Relaxed structures from a DFT study of interstitial O near the interface of SiO2 on the polar faces of 4H-SiC (model 3)

They can include metastable forms and reference structures, such as a clean host or a free molecule. Learned potentials proposed many of the starting structures, and made any amorphous part.

A periodic cell (C91H8O63Si119, charge -1, net moment 1 μB), relaxed in r2SCAN:
281
Lattice="11.0972 0 0 -0.4268 11.089 0 -0.2774 0.1456 26.3739" pbc="T T T"
C 4.123 4.496 0.591
C 3.267 7.482 0.579
C 0.033 0.049 0.737
C 8.023 0.786 0.673
C 5.026 1.524 0.686
C 1.955 2.181 0.737
C 10.125 3.007 0.717
C 7.134 3.766 0.67
C 1.151 5.216 0.729
C 6.309 6.708 0.744
C 5.502 9.643 0.669
C 9.295 5.961 0.785
C 0.327 8.169 0.777
C 8.501 8.986 0.814
C 2.41 10.407 0.829
Si 3.713 2.751 1.22
Si 9.766 1.259 1.266
Si 6.733 2.027 1.302
Si 0.722 3.493 1.323
Si 8.847 4.238 1.315
Si 5.848 4.98 1.294
Si 2.863 5.735 1.253
Si 8.026 7.201 1.328
Si 5.007 7.937 1.289
Si 4.184 10.882 1.272
Si -0.107 6.451 1.356
Si 2.024 8.653 1.363
Si 10.224 9.442 1.395
Si 7.165 10.182 1.368
Si 1.621 0.54 1.607
C 3.72 2.755 3.148
C 9.727 1.268 3.188
C 6.724 2.017 3.189
C 0.744 3.491 3.215
C 8.853 4.228 3.206
C 5.857 4.974 3.182
C 2.882 5.722 3.164
C -0.099 6.45 3.237
C 8.014 7.209 3.214
C 5.007 7.933 3.185
C 2.037 8.657 3.247
C 7.161 10.156 3.235
C 4.167 10.882 3.185
C 10.174 9.417 3.27
C 1.612 0.536 3.395
Si 6.298 0.292 3.841
Si 8.437 2.501 3.829
Si 5.434 3.25 3.81
Si 2.456 3.993 3.817
Si 7.575 5.467 3.828
Si 4.581 6.207 3.822
Si 6.722 8.423 3.841
Si 3.741 9.161 3.85
Si 3.343 1.041 3.872
Si 0.309 1.785 3.896
Si 10.564 4.727 3.852
Si 1.608 6.934 3.862
Si 9.724 7.685 3.868
Si 0.766 9.877 3.933
Si 8.878 10.644 3.864
C 6.302 0.284 5.731
C 8.437 2.5 5.725
C 5.442 3.246 5.707
C 2.462 3.988 5.72
C 10.571 4.726 5.744
C 7.578 5.463 5.722
C 4.587 6.204 5.717
C 6.724 8.414 5.732
C 3.741 9.162 5.742
C 3.332 1.035 5.753
C 0.321 1.776 5.772
C 1.609 6.937 5.752
C 9.72 7.679 5.755
C 0.762 9.888 5.801
C 8.871 10.636 5.752
Si 6.724 2.013 6.346
Si 5.866 4.971 6.346
Si 1.615 0.541 6.39
Si 9.714 1.273 6.379
Si 3.743 2.761 6.362
Si 0.757 3.5 6.38
Si 8.863 4.23 6.354
Si 2.887 5.708 6.368
Si -0.098 6.449 6.387
Si 8.011 7.184 6.366
Si 5.014 7.924 6.363
Si 2.042 8.656 6.4
Si 10.145 9.398 6.4
Si 7.159 10.136 6.364
Si 4.173 10.884 6.375
C 6.723 2.009 8.223
C 3.736 2.756 8.239
C 8.87 4.23 8.231
C 5.865 4.97 8.229
C 8.021 7.181 8.247
C 5.011 7.919 8.244
C 7.162 10.125 8.244
C 1.615 0.538 8.272
C 9.721 1.266 8.251
C 0.762 3.497 8.265
C 2.883 5.709 8.252
C -0.095 6.452 8.277
C 2.038 8.656 8.282
C 10.149 9.395 8.279
C 4.168 10.88 8.251
Si 7.161 3.739 8.846
Si 8.006 0.77 8.859
Si 5.011 1.525 8.874
Si 2.042 2.265 8.911
Si 10.144 2.994 8.88
Si 4.151 4.474 8.881
Si 1.183 5.221 8.912
Si 9.297 5.947 8.902
Si 6.31 6.7 8.862
Si 3.31 7.422 8.917
Si 0.334 8.173 8.939
Si 8.448 8.898 8.914
Si 5.449 9.643 8.875
Si 2.463 10.382 8.903
Si 10.576 11.119 8.902
C 8.003 0.762 10.723
C 7.16 3.746 10.709
C 6.317 6.708 10.728
C 5.447 9.639 10.748
C 5.005 1.526 10.756
C 2.046 2.268 10.813
C 10.144 2.981 10.758
C 4.138 4.475 10.764
C 1.179 5.222 10.805
C 9.309 5.935 10.8
C 3.304 7.415 10.821
C 8.46 8.885 10.819
C 2.464 10.381 10.787
C -0.514 11.111 10.782
C 0.344 8.177 10.851
Si 6.73 2.022 11.322
Si 5.862 4.984 11.291
Si 1.617 0.529 11.415
Si 9.705 1.244 11.366
Si 0.74 3.499 11.412
Si 8.86 4.199 11.403
Si 8.019 7.14 11.44
Si 5.027 7.914 11.386
Si 7.157 10.129 11.379
Si 4.175 10.877 11.378
Si 3.76 2.766 11.465
Si 2.872 5.688 11.478
Si -0.088 6.449 11.469
Si 2.057 8.675 11.492
Si 10.162 9.408 11.494
C 6.739 2.026 13.141
C 5.821 5.012 13.086
C 9.705 1.21 13.208
C 5.035 7.896 13.248
C 7.143 10.117 13.236
C 4.185 10.878 13.241
C 1.63 0.557 13.289
C 0.711 3.503 13.287
C 8.858 4.157 13.287
C 3.79 2.777 13.435
C 2.86 5.673 13.439
C -0.073 6.454 13.373
C 8.02 7.092 13.352
C 2.094 8.7 13.431
C 10.176 9.416 13.44
Si 6.302 0.338 13.773
Si 0.267 1.754 13.792
Si 6.751 8.365 13.839
Si 3.369 1.012 13.899
Si 8.416 2.393 13.903
Si 5.625 3.344 13.896
Si 10.507 4.731 13.925
Si 7.471 5.272 13.912
Si 4.622 6.175 13.873
Si 2.387 3.905 14.043
Si 1.632 6.978 14.036
Si 9.712 7.659 14.002
Si 3.879 9.171 13.975
Si 8.816 10.627 13.95
Si 0.817 9.968 14.05
C 6.708 4.149 15.264
O 6.303 0.527 15.372
O 0.141 1.812 15.403
O 8.306 1.993 15.447
O 6.745 8.268 15.449
O 3.402 0.842 15.523
O 4.793 6.085 15.498
H 9.702 7.641 15.483
O 10.287 4.88 15.557
O 4.287 9.202 15.583
O 8.526 10.653 15.559
O 2.047 3.627 15.678
O 1.677 7.159 15.68
O 1.024 10.215 15.697
Si 7.71 0.438 16.26
H 6.915 3.945 16.302
Si 1.005 2.61 16.498
Si 5.69 8.957 16.485
Si 2.397 0.148 16.58
Si 10.561 4.857 17.145
Si 4.758 6.262 17.101
O 6.475 10.171 17.148
Si 1.836 6.791 17.247
O 1.698 1.42 17.332
O -0.017 3.367 17.497
O 5.313 7.728 17.512
O 0.687 5.766 17.614
O 3.233 6.087 17.559
O 8.031 1.198 17.652
O 2.713 10.521 17.814
O 5.505 5.056 17.876
O 9.364 5.494 18.042
O 1.698 7.945 18.372
Si 7.584 1.745 19.038
O 6.958 3.243 19.002
Si 5.674 4.191 19.225
Si 2.57 10.545 19.424
Si 9.607 6.247 19.478
O 10.47 7.638 19.501
O 4.412 3.244 19.627
Si 0.865 8.257 19.728
O 6.513 0.76 19.779
O 8.937 1.816 19.932
O 3.811 9.622 19.936
O 1.139 9.866 19.872
O 3.078 0.958 20.05
O 8.142 6.637 20.02
O 10.366 5.127 20.399
O 5.925 5.243 20.436
O 5.894 7.92 20.56
Si 3.822 2.221 20.748
Si 6.751 6.575 20.826
Si 4.765 8.969 21.063
O 1.363 7.639 21.159
Si 6.237 0.66 21.371
Si 8.986 1.779 21.524
O 4.983 1.619 21.713
O 2.857 3.063 21.735
O 5.519 10.212 21.803
Si 10.331 4.528 21.897
O 10.085 0.713 22.043
O 7.552 1.264 22.107
O 9.359 3.249 22.062
O 2.783 5.71 22.098
O 3.811 8.139 22.066
Si 2.461 7.289 22.293
O 7.116 6.432 22.407
O 0.674 4.174 22.506
Si 2.281 4.267 22.629
O 9.678 5.679 22.807
O 8.727 9.642 23.258
Si 8.265 6.033 23.457
Si 9.488 11.064 23.456
O 2.001 7.603 23.859
O -0.133 11.006 24.11
O 2.725 4.185 24.204
O 8.637 7.295 24.379
Si 8.035 8.761 24.428
O 9.031 0.827 24.499
O 7.808 4.899 24.488
O 6.428 8.634 24.507
O 5.303 4.167 24.597
O 7.138 2.432 24.674
O 4.074 6.418 24.749
O 3.94 9.127 24.688
O 5.942 11.117 24.673
Si 3.156 7.738 25.043
Si 3.928 4.833 25.097
Si 7.584 0.993 25.199
Si 6.774 3.888 25.191
Si 5.367 9.685 25.188
Si 0.818 0.386 25.555
O 1.358 1.961 25.69
O 8.508 9.473 25.791
O 1.742 10.543 25.777
H 4.759 1.652 25.961
H 9.878 3.176 25.992
H 0.821 5.356 26.004
H 6.047 6.853 26.023
H 9.056 6.116 26.072
H 0.05 8.324 26.053

A periodic cell (C91H8O63Si119), relaxed in r2SCAN:
281
Lattice="11.0972 0 0 -0.4268 11.089 0 -0.2774 0.1456 26.3739" pbc="T T T"
C 4.122 4.499 0.594
C 3.272 7.487 0.578
C 0.037 0.056 0.738
C 8.029 0.791 0.662
C 5.027 1.529 0.687
C 1.957 2.187 0.74
C 10.127 3.016 0.717
C 7.133 3.767 0.668
C 1.152 5.224 0.733
C 6.31 6.711 0.748
C 5.507 9.648 0.665
C 9.296 5.969 0.785
C 0.331 8.176 0.78
C 8.507 8.988 0.811
C 2.414 10.413 0.832
Si 3.714 2.756 1.222
Si 9.769 1.266 1.261
Si 6.735 2.031 1.297
Si 0.724 3.501 1.323
Si 8.846 4.245 1.31
Si 5.848 4.984 1.292
Si 2.864 5.742 1.253
Si 8.027 7.207 1.33
Si 5.01 7.944 1.288
Si 4.188 10.887 1.27
Si -0.106 6.459 1.357
Si 2.027 8.659 1.362
Si 10.227 9.449 1.394
Si 7.171 10.188 1.359
Si 1.623 0.547 1.608
C 9.727 1.279 3.188
C 6.725 2.025 3.188
C 3.72 2.764 3.154
C 0.745 3.501 3.218
C 8.852 4.239 3.206
C 5.857 4.983 3.184
C 2.883 5.732 3.168
C -0.099 6.461 3.242
C 8.014 7.218 3.218
C 5.008 7.942 3.187
C 7.163 10.166 3.232
C 4.167 10.89 3.187
C 2.038 8.666 3.25
C 10.175 9.427 3.272
C 1.613 0.546 3.399
Si 6.298 0.302 3.837
Si 8.437 2.511 3.826
Si 5.434 3.259 3.809
Si 2.456 4.003 3.818
Si 7.574 5.477 3.827
Si 4.582 6.217 3.821
Si 6.721 8.433 3.837
Si 3.742 9.17 3.849
Si 3.343 1.051 3.873
Si 0.309 1.796 3.894
Si 10.562 4.738 3.85
Si 1.609 6.944 3.862
Si 9.724 7.697 3.867
Si 0.767 9.887 3.931
Si 8.878 10.656 3.86
C 6.299 0.299 5.731
C 8.434 2.514 5.727
C 5.44 3.259 5.712
C 2.46 4.001 5.726
C 10.569 4.74 5.747
C 7.575 5.477 5.726
C 4.586 6.217 5.722
C 6.721 8.428 5.733
C 3.74 9.174 5.747
C 3.33 1.049 5.762
C 0.319 1.79 5.775
C 1.611 6.95 5.758
C 9.718 7.695 5.76
C 0.763 9.902 5.803
C 8.869 10.651 5.753
Si 6.721 2.027 6.343
Si 5.864 4.984 6.345
Si 1.612 0.554 6.39
Si 9.712 1.289 6.375
Si 3.741 2.777 6.365
Si 0.754 3.516 6.378
Si 8.86 4.244 6.351
Si 2.888 5.72 6.372
Si -0.098 6.465 6.382
Si 8.006 7.2 6.363
Si 5.014 7.936 6.364
Si 2.041 8.67 6.399
Si 10.145 9.416 6.394
Si 7.154 10.152 6.356
Si 4.171 10.896 6.373
C 6.719 2.026 8.23
C 8.865 4.249 8.237
C 5.863 4.984 8.235
C 7.153 10.146 8.24
C 1.608 0.555 8.282
C 9.715 1.286 8.254
C 3.733 2.777 8.253
C 0.755 3.516 8.27
C 2.885 5.721 8.267
C -0.092 6.473 8.275
C 8.012 7.202 8.252
C 5.01 7.931 8.256
C 2.035 8.674 8.29
C 10.149 9.421 8.281
C 4.162 10.892 8.257
Si 7.153 3.758 8.846
Si 10.992 0.058 8.908
Si 8.004 0.786 8.851
Si 5.004 1.536 8.869
Si 2.035 2.284 8.907
Si 10.138 3.013 8.878
Si 4.16 4.493 8.9
Si 1.182 5.24 8.911
Si 9.299 5.974 8.883
Si 6.303 6.706 8.873
Si 3.305 7.438 8.919
Si 0.329 8.196 8.934
Si 8.445 8.928 8.892
Si 5.444 9.656 8.874
Si 2.457 10.401 8.907
C 7.996 0.778 10.721
C 7.157 3.759 10.72
C -0.108 0.066 10.812
C 4.993 1.534 10.755
C 2.031 2.289 10.809
C 10.132 3.008 10.769
C 4.157 4.493 10.808
C 1.177 5.243 10.811
C 9.313 5.979 10.776
C 6.312 6.705 10.758
C 3.294 7.432 10.829
C 8.459 8.932 10.788
C 5.44 9.646 10.76
C 2.452 10.404 10.803
C 0.333 8.209 10.856
Si 6.717 2.027 11.294
Si 1.604 0.56 11.424
Si 9.674 1.284 11.39
Si 0.734 3.52 11.409
Si 8.858 4.254 11.362
Si 5.885 4.976 11.377
Si 8.027 7.203 11.38
Si 5.017 7.915 11.39
Si 7.152 10.147 11.363
Si 4.169 10.888 11.383
Si 3.743 2.773 11.454
Si 2.872 5.704 11.485
Si -0.087 6.479 11.462
Si 2.046 8.695 11.49
Si 10.15 9.445 11.49
C 6.718 2.008 13.111
C 8.851 4.267 13.238
C 5.899 4.968 13.24
C 8.044 7.213 13.249
C 7.138 10.129 13.236
C 1.601 0.587 13.308
C 9.634 1.285 13.302
C 0.696 3.525 13.287
C 5.023 7.878 13.263
C 4.186 10.882 13.265
C 3.748 2.768 13.4
C 2.863 5.676 13.445
C -0.071 6.491 13.38
C 2.076 8.719 13.429
C 10.161 9.476 13.456
Si 6.317 0.323 13.776
Si 0.246 1.797 13.828
Si 8.339 2.564 13.769
Si 6.734 8.385 13.812
Si 3.347 1.016 13.903
Si 5.542 3.229 13.897
Si 10.515 4.767 13.919
Si 7.585 5.507 13.873
Si 4.628 6.139 13.911
Si 2.373 3.913 14.039
Si 1.643 6.994 14.048
Si 9.714 7.712 13.98
Si 3.85 9.16 13.962
Si 8.779 10.658 13.977
Si 0.806 9.996 14.06
H 7.593 5.528 15.348
O 6.422 0.477 15.398
O 0.069 1.868 15.438
O 7.759 2.869 15.428
O 6.699 8.259 15.436
O 3.415 0.845 15.526
O 10.277 4.843 15.545
O 4.804 5.952 15.52
H 9.637 7.657 15.46
O 4.22 9.146 15.591
O 8.462 10.687 15.607
C 6.52 3.151 15.702
O 2.043 3.619 15.669
O 1.742 7.175 15.688
O 1.014 10.24 15.705
Si 0.997 2.636 16.517
Si 5.55 8.742 16.481
Si 7.12 11.075 16.463
Si 2.403 0.161 16.589
Si 10.519 4.871 17.139
Si 4.702 6.062 17.122
O 1.689 1.431 17.324
Si 1.853 6.749 17.251
O 6.324 9.916 17.285
O 7.945 1.127 17.503
O -0.005 3.406 17.526
O 3.167 5.876 17.531
O 5.194 7.56 17.513
O 0.599 5.847 17.565
O 2.731 10.53 17.807
O 5.528 4.949 17.903
O 9.321 5.488 18.04
O 1.812 7.875 18.41
Si 7.611 1.652 18.969
O 7.063 3.167 19.032
Si 5.758 4.093 19.24
O 10.501 7.65 19.436
Si 2.59 10.528 19.424
Si 9.623 6.267 19.459
O 4.492 3.16 19.64
O 6.533 0.67 19.7
Si 0.903 8.227 19.72
O 9.005 1.597 19.797
O 1.16 9.838 19.838
O 3.837 9.605 19.918
O 8.175 6.672 20.027
O 3.078 0.934 20.058
O 6.026 5.157 20.434
O 10.421 5.17 20.369
O 5.862 7.831 20.509
Si 3.864 2.17 20.766
Si 6.777 6.534 20.816
Si 4.779 8.915 21.038
O 1.356 7.625 21.167
Si 6.285 0.582 21.31
Si 9.052 1.688 21.401
O 5.028 1.518 21.69
O 2.933 3.041 21.756
O 9.401 3.189 21.848
Si 10.356 4.487 21.831
O 5.594 10.134 21.753
O 10.138 0.666 22.011
O 7.609 1.214 21.999
O 2.783 5.693 22.091
O 3.81 8.123 22.052
Si 2.463 7.271 22.295
O 0.695 4.118 22.446
O 7.128 6.429 22.399
Si 2.298 4.242 22.621
O 9.662 5.566 22.794
O 8.739 9.638 23.253
Si 8.276 6.009 23.445
Si 9.505 11.057 23.443
O 2.01 7.595 23.858
O -0.123 11.009 24.112
O 2.71 4.184 24.205
O 8.689 7.285 24.333
Si 8.064 8.743 24.421
O 9.038 0.834 24.467
O 7.781 4.915 24.5
O 6.457 8.614 24.522
O 5.286 4.14 24.599
O 7.144 2.432 24.657
O 4.078 6.409 24.749
O 3.962 9.113 24.678
O 5.965 11.103 24.656
Si 3.167 7.734 25.041
Si 3.92 4.825 25.098
Si 7.596 0.993 25.181
Si 6.763 3.881 25.188
Si 5.388 9.674 25.182
Si 0.824 0.391 25.555
O 1.363 1.967 25.694
O 8.539 9.453 25.788
O 1.748 10.548 25.781
H 4.757 1.657 25.962
H 9.883 3.186 25.992
H 0.821 5.365 26.008
H 6.051 6.855 26.027
H 9.056 6.129 26.07
H 0.053 8.332 26.056

A periodic cell (C91H8O63Si119, charge -2), relaxed in r2SCAN:
281
Lattice="11.0972 0 0 -0.4268 11.089 0 -0.2774 0.1456 26.3739" pbc="T T T"
C 4.12 4.499 0.59
C 3.263 7.486 0.577
C 0.029 0.053 0.737
C 8.02 0.79 0.674
C 5.022 1.528 0.686
C 1.951 2.184 0.737
C 10.121 3.011 0.717
C 7.132 3.77 0.671
C 1.148 5.22 0.729
C 6.305 6.711 0.744
C 5.499 9.647 0.669
C 9.292 5.966 0.784
C 0.324 8.173 0.777
C 8.498 8.989 0.813
C 2.407 10.411 0.829
Si 3.709 2.755 1.223
Si 9.763 1.263 1.27
Si 6.729 2.031 1.306
Si 0.719 3.497 1.325
Si 8.844 4.242 1.319
Si 5.845 4.984 1.297
Si 2.859 5.739 1.255
Si 8.023 7.205 1.332
Si 5.004 7.941 1.292
Si 4.181 10.886 1.276
Si -0.111 6.455 1.358
Si 2.02 8.658 1.365
Si 10.22 9.446 1.398
Si 7.162 10.185 1.371
Si 1.618 0.544 1.609
C 3.716 2.76 3.148
C 9.723 1.273 3.188
C 6.72 2.021 3.189
C 0.741 3.495 3.214
C 8.849 4.233 3.206
C 5.853 4.979 3.181
C 2.879 5.727 3.163
C -0.102 6.455 3.237
C 8.01 7.214 3.214
C 5.003 7.937 3.184
C 2.033 8.662 3.246
C 7.157 10.161 3.234
C 4.163 10.886 3.184
C 10.17 9.422 3.269
C 1.608 0.541 3.394
Si 6.294 0.297 3.846
Si 8.433 2.506 3.834
Si 5.43 3.254 3.815
Si 2.452 3.997 3.821
Si 7.571 5.472 3.833
Si 4.578 6.211 3.826
Si 6.718 8.428 3.845
Si 3.339 1.046 3.876
Si 0.305 1.79 3.9
Si 10.56 4.732 3.856
Si 1.604 6.939 3.865
Si 9.72 7.69 3.872
Si 3.737 9.166 3.854
Si 0.762 9.882 3.936
Si 8.874 10.649 3.868
C 6.298 0.29 5.73
C 8.433 2.505 5.724
C 5.438 3.25 5.707
C 2.458 3.993 5.719
C 10.568 4.731 5.743
C 7.574 5.468 5.722
C 4.583 6.209 5.716
C 6.72 8.419 5.731
C 3.737 9.168 5.741
C 3.328 1.04 5.753
C 0.317 1.781 5.771
C 1.605 6.942 5.751
C 9.716 7.685 5.754
C 0.759 9.893 5.8
C 8.867 10.641 5.751
Si 1.611 0.546 6.397
Si 9.71 1.279 6.385
Si 6.72 2.018 6.353
Si 3.739 2.766 6.368
Si 0.753 3.506 6.386
Si 8.859 4.235 6.361
Si 5.863 4.976 6.353
Si 2.883 5.713 6.373
Si -0.102 6.454 6.392
Si 8.007 7.19 6.371
Si 5.011 7.929 6.368
Si 2.038 8.661 6.405
Si 10.141 9.404 6.406
Si 7.155 10.142 6.37
Si 4.169 10.89 6.381
C 9.716 1.272 8.249
C 6.719 2.014 8.223
C 3.732 2.762 8.239
C 8.867 4.236 8.231
C 5.863 4.973 8.229
C 8.016 7.188 8.244
C 5.008 7.925 8.242
C 7.157 10.132 8.242
C 1.61 0.544 8.273
C 0.758 3.502 8.264
C 2.88 5.714 8.251
C -0.098 6.458 8.274
C 2.034 8.662 8.28
C 10.146 9.402 8.278
C 4.163 10.886 8.251
Si 8.003 0.777 8.87
Si 5.007 1.531 8.884
Si 2.039 2.272 8.919
Si 10.14 2.998 8.889
Si 7.159 3.742 8.858
Si 4.148 4.479 8.889
Si 1.179 5.226 8.917
Si 9.292 5.955 8.907
Si 6.306 6.705 8.868
Si 3.306 7.428 8.921
Si 0.33 8.18 8.944
Si 8.444 8.904 8.919
Si 5.445 9.65 8.88
Si 2.459 10.389 8.911
Si 10.569 11.128 8.912
C 7.998 0.769 10.726
C 7.161 3.746 10.715
C 6.313 6.712 10.726
C 5.442 9.645 10.747
C 5 1.532 10.758
C 2.042 2.275 10.811
C 10.141 2.985 10.758
C 4.136 4.48 10.763
C 1.174 5.227 10.802
C 9.305 5.945 10.793
C 3.299 7.421 10.818
C 0.341 8.184 10.848
C 8.457 8.893 10.811
C 2.459 10.388 10.79
C -0.524 11.123 10.788
Si 6.725 2.024 11.346
Si 5.865 4.984 11.306
Si 1.609 0.539 11.422
Si 9.691 1.259 11.398
Si 0.734 3.503 11.418
Si 8.864 4.208 11.417
Si 8.017 7.149 11.448
Si 5.025 7.918 11.389
Si 7.155 10.136 11.384
Si 4.172 10.884 11.388
Si 3.757 2.773 11.481
Si 2.869 5.691 11.479
Si -0.094 6.456 11.471
Si 2.053 8.68 11.496
Si 10.157 9.418 11.496
C 5.823 5.014 13.089
C 9.669 1.244 13.235
C 6.707 2.012 13.153
C 5.029 7.901 13.242
C 7.139 10.118 13.232
C 4.176 10.879 13.247
C 1.619 0.567 13.291
C 0.709 3.509 13.289
C 8.879 4.188 13.274
C 8.018 7.107 13.338
C 3.781 2.785 13.428
C 2.854 5.677 13.424
C -0.072 6.468 13.371
C 2.089 8.705 13.431
C 10.176 9.426 13.43
Si 6.301 0.334 13.779
Si 0.239 1.764 13.794
Si 6.752 8.365 13.831
Si 3.364 1.027 13.893
Si 10.507 4.743 13.91
Si 4.624 6.171 13.863
Si 8.319 2.479 13.997
Si 5.654 3.365 13.957
Si 2.389 3.906 14.033
Si 7.465 5.25 13.959
Si 1.632 6.98 14.03
Si 9.7 7.669 13.991
Si 3.875 9.171 13.976
Si 0.81 9.977 14.044
Si 8.811 10.64 13.95
C 6.815 4.066 15.213
O 6.318 0.462 15.385
O 0.152 1.817 15.411
O 6.723 8.251 15.44
O 3.403 0.853 15.52
O 8.356 1.848 15.478
O 4.711 6.123 15.487
H 9.699 7.649 15.473
O 10.305 4.881 15.553
O 4.269 9.191 15.59
O 8.534 10.545 15.562
O 2.053 3.64 15.677
O 1.687 7.149 15.68
O 1.024 10.22 15.696
H 7.171 3.743 16.176
Si 7.742 0.375 16.26
Si 1.019 2.62 16.494
Si 5.677 8.933 16.483
Si 2.398 0.156 16.571
Si 10.568 4.861 17.136
Si 4.749 6.238 17.083
Si 1.848 6.782 17.244
O 6.473 10.124 17.173
O 1.708 1.429 17.336
O 0.002 3.378 17.504
O 5.303 7.702 17.513
O 0.674 5.79 17.626
O 3.23 6.063 17.586
O 8.094 1.089 17.685
O 2.714 10.527 17.81
O 5.504 5.033 17.851
O 9.366 5.483 18.045
O 1.718 7.946 18.369
O 6.968 3.2 18.943
Si 7.606 1.71 19.019
Si 5.698 4.162 19.181
Si 2.578 10.543 19.415
Si 9.619 6.248 19.467
O 10.483 7.638 19.498
O 4.438 3.226 19.626
Si 0.879 8.254 19.717
O 6.528 0.748 19.786
O 8.94 1.829 19.943
O 3.821 9.621 19.935
O 1.151 9.862 19.876
O 8.162 6.654 20.023
O 3.084 0.951 20.057
O 10.37 5.131 20.406
O 5.974 5.206 20.403
O 5.889 7.891 20.561
Si 3.839 2.213 20.744
Si 6.763 6.553 20.806
Si 4.774 8.959 21.054
O 1.37 7.634 21.155
Si 6.247 0.647 21.372
Si 8.986 1.785 21.529
O 4.989 1.6 21.72
O 2.878 3.063 21.732
O 5.537 10.195 21.8
Si 10.338 4.529 21.899
O 10.088 0.721 22.05
O 7.557 1.258 22.117
O 9.362 3.253 22.076
O 2.793 5.711 22.101
O 3.815 8.142 22.068
Si 2.466 7.29 22.288
O 7.121 6.404 22.393
O 0.685 4.168 22.498
Si 2.292 4.264 22.622
O 9.693 5.676 22.822
O 8.72 9.647 23.258
Si 8.268 6.027 23.45
Si 9.484 11.068 23.458
O 2.002 7.604 23.855
O -0.138 11.004 24.114
O 2.729 4.184 24.201
O 8.628 7.297 24.367
Si 8.028 8.763 24.425
O 9.029 0.829 24.504
O 7.812 4.898 24.49
O 6.422 8.636 24.507
O 5.305 4.175 24.598
O 7.134 2.434 24.676
O 4.072 6.421 24.75
O 3.935 9.13 24.689
O 5.94 11.12 24.673
Si 3.153 7.741 25.042
Si 3.927 4.836 25.098
Si 7.58 0.996 25.201
Si 6.775 3.892 25.193
Si 5.363 9.688 25.189
Si 0.813 0.389 25.558
O 1.353 1.965 25.689
O 8.505 9.471 25.789
O 1.739 10.548 25.777
H 4.756 1.656 25.962
H 9.874 3.181 25.993
H 0.817 5.359 26.004
H 6.045 6.856 26.023
H 9.052 6.121 26.071
H 0.045 8.329 26.053
